## Os (space group P6₃/mmc), free-standing 1.08 nm thick (0001) film, slab of 5 atomic layers, ordered N adlayer (7.7 atoms/nm²) on the top surface
r²SCAN results
remark: not checked against measurements
[E(slab + n N) − E(slab) − (n/2) E(N₂)]/n without ZPE: -0.76 eV